Tc on Hf's site in monoclinic HfO2 in P21/c (charge 0, spin 3/2, about C1 symmetry, nucleus: Tc with 6 O at 1.93 to 2.16 Å, part of the defect and with the most spin) was studied in HSE (remark: transition-metal guests' couplings missed their lab check; the orbital term is left out, and may be large), where its A_iso(⁹⁹Tc) equals -344 MHz and its technetium-99 anisotropic hyperfine coupling b (A∥ = a + 2b) equals 8.02 MHz.